1. tetragonal Bi$_2$Sr$_2$Ba$_2$S (I4/mmm): hybrid DFT (HSE06) (remark: doubtful: the cell and its end members may not have kept one structure) ΔH$_{mix}$ relative to Sr$_4$Bi$_2$S (I4/mmm) and Ba$_4$Bi$_2$S (I4/mmm) -77.13 meV atom⁻¹
2. Ba3SrBi2S (Immm): SOGGA (remark: doubtful: the cell and its end members may not have kept one structure) ΔH$_{mix}$ relative to Sr$_4$Bi$_2$S (I4/mmm) and Ba$_4$Bi$_2$S (I4/mmm) -28.76 meV atom⁻¹